r2SCAN+D4 run on Bi2 S2 Se1 (P3m1) finished: average volume per atom = 28 Å^3/atom